r2SCAN ΔSCF on r2SCAN+rVV10 geometries run on a-Al2O3 with OH coverage of 7.2 nm⁻², surface O atom (bonded to 3 Al; accepting an H bond from O; 2.9 Å below the adsorbate-free surface's top heavy atom) beside the adsorbed product of the step O-H* + TiCl4 → O-TiCl3* + HCl, 0.90 nm⁻² coverage (remark: its lab check passed, but had no case like this; one small patch, and a learned potential made the glass; the surface is metastable, as it has a lower form; the product may have lower forms) finished: O 1s binding energy (referenced to the vacuum level of the adsorbate-free surface, calibrated to one measured line) = 535.98 eV, O 1s relative binding energy (substrate line set to zero) = -0.05 eV, O 1s BE shift from the substrate line (initial-state part only) = -0.08 eV, final-state component of the O 1s CLS (referenced to the substrate line) = 0.03 eV
rev-vdW-DF2 run on adsorbed N atom on CO-precovered Ir(111), CO precoverage 7.8 × 10¹⁴ cm⁻², 1.03 nm² surface supercell finished: shortest adsorbate-to-substrate N–Ir bond distance = 1.95 Å
ωB97M-V//ωB97X-D3(BJ) run on gas-phase dissociation Co(NH2)(iPr-amd)⁺ → Co(NH2)⁺ + iPr-amd, iPr-amd: N,N'-diisopropylacetamidinato (remark: not checked against measurements; a ground state's spin is unsure) finished: ΔE of dissociation at 0 K = 4.08 eV
PBE0-D3(BJ) on r2SCAN+rVV10 geometries run on amorphous GeSe2, reaction Se-Se + H2S → Se-SH + H-Se of one molecule with one Se-Se bond, at one 2.36 Å bond picked as typical, with the attacked Se bonded to 1 Se and 1 Ge, and the leaving Se to 1 Ge and 1 Se at an angle of 98° to the bond (remark: a learned potential made the glass) finished: calculated Γ-point band gap of the cell before the molecule is introduced = 2.36 eV, calculated Γ-point band gap of the supercell in the pre-reaction complex = 2.37 eV, calculated Γ-point band gap of the product supercell = 2.35 eV
DFT-r2SCAN run on amorphous GaZnO_x (Ga/Zn = 1/2), O atom (bonded to 4 Zn; 3.25 Å from the defect) at interstitial H (charge +1; as a hydroxyl; nearest metals Zn at 2.2 Å, Ga at 2.5 Å, Zn at 2.5 Å, Zn at 2.9 Å and Ga at 3.0 Å) (remark: such values missed their lab check; a learned potential made the glass) finished: ¹⁷O quadrupolar coupling constant C_Q = 3.14 MHz, quadrupole asymmetry parameter η = 0.62
detailed balance with unit sticking on RPBE//rev-vdW-DF2 run on SiBr2I2 surface species on a Mo5Si3(110) slab with silicon termination (remark: the same calculation in rev-vdW-DF2 missed its lab check on binding energies) finished: log₁₀ of the desorption rate coefficient in s⁻¹ at 200 °C = 12.0, log₁₀ of the desorption rate coefficient in s⁻¹ at 300 °C = 12.9, log₁₀ of the desorption rate coefficient in s⁻¹ at 400 °C = 13.6
DFT-r2SCAN run on amorphous 3:2:1 indium-gallium-zinc oxide, Ga atom (with a share of the trapped electrons; neighbours O at 1.86, 1.89 and 1.92 Å; nearest metal In at 2.62 Å; 2.09 Å from the defect) at an O vacancy holding one H (charge -1; as H on metal; the missing O was bonded to 2 In, 1 Ga and 1 Zn; nearest metals Ga at 2.1 Å, In at 2.1 Å, Zn at 2.5 Å, In at 2.5 Å and In at 3.6 Å) (remark: not checked against measurements; a learned potential made the glass; metals trap two of the electrons, and in HSE06 such forms are almost never as stable as charge +1; includes a lasting rearrangement of the glass; without the cell's charged background, about 0.2 eV higher per unit of positive charge; with the core hole its sign may differ) finished: initial-state Ga 1s core-level binding energy shift relative to the Ga average in the defect-free film = 0.28 eV, initial-state chemical shift of the Ga 1s XPS binding energy from the same atom's defect-free value = 0.36 eV
DFT-HSE06 run on 4H-silicon carbide, P-on-Si substitution neighboring a Ti-on-Si substitution, 4H polytype, charge 0, spin 1/2, on the quasi-cubic site of Si and the quasi-cubic site of Si, about C1 symmetry, nucleus: Ti with 4 C at 2.02 to 2.11 Å, part of the defect and with the most spin (remark: not checked against measurements) finished: nuclear quadrupole coupling constant C_Q of ⁴⁷Ti = 29.9 MHz, η = 0.33
HSE06 + one-dimensional multiphonon theory run on C (space group Fd-3m), Be on C's site next to a vacancy of C, net spin 2 μB at charge -2 and 1 μB at charge -3 (remark: an unsure charge correction; from an extrapolated curve; the repulsion is overstated; such values missed their lab check badly, and real capture can be far faster) finished: direct non-radiative multiphonon capture cross-section for electrons at room temperature, defect initially in charge state -2 = 2.8e-22 cm², direct non-radiative multiphonon capture cross-section for electrons at 150 K, defect initially in charge state -2 = 4.4e-24 cm², direct non-radiative multiphonon capture cross-section for electrons at 450 K, defect initially in charge state -2 = 2.3e-21 cm², nonradiative electron capture coefficient at room temperature, direct multiphonon emission, for a center initially in charge state -2 = 4.7e-15 cm³/s, apparent activation energy for thermally activated electron capture, from σ_n(T) near 300 K, capture at charge -2 = 0.14 eV
DFT-r2SCAN run on substitutionally Mo-doped Σ5 (310)[001] symmetric tilt GB in fcc Cu, 1 Mo atom per 0.20 nm² of GB, loaded normal to the GB at 0 K, lateral dimensions fixed, 40-site bicrystal, minimum width 3.6 Å, GB spacing 12 Å, strain relative to the clean bicrystal length, tension positive finished: σ_n at ε = 18% = 20.2 GPa, σ_n at ε = 21% = 21.3 GPa
optB88-vdW//rev-vdW-DF2 run on reaction SiH2Cl2* → SiHCl2* + H* on Si-terminated IrSi(011) (axes b < a < c) precovered with 7.6 Si per nm², 1.57 nm² surface supercell (remark: the same calculation in rev-vdW-DF2 missed its lab check on clean surfaces' barriers) finished: activation barrier relative to the adsorbed reactant = 0.22 eV, transition-state energy referenced to the vapor-phase reactant = -0.28 eV, change in apparent activation energy relative to the clean surface, both measured from the gas phase = 0.11 eV
rev-vdW-DF2 run on bare NiAl(110), ordered monolayer of the carboxylic acid C7HF5O2 (R-COOH → RCOO* + ½ H2, R = pentafluorophenyl), 2.89 molecules per nm², 1 per cell (remark: this kind of calculation missed its lab check) finished: d_SAM (top uncoated-surface atom to top adsorbate atom, excl. H) = 8.3 Å